{"formula": "SiO2 on Si(111) (model 2)", "case": "Si atom (bonded to 1 O at 1.55 Å and 3 Si at 2.36 to 2.41 Å; 1.5 Å from the defect's centre; 0.7 Å into the Si from the interface) at an O dangling bond (backed by one Si) (charge -1; 0.8 Å into the amorphous SiO2 from the interface) in a stack", "xc": "r2SCAN ΔSCF on HSE06 geometries", "remark": "atoms' shifts narrowly missed their lab check; one small model of the interface; the frozen core made Si's shifts 12% too large in test molecules", "ΔEB(Si 2p) relative to the same atom in the defect-free system [eV]": -1.46}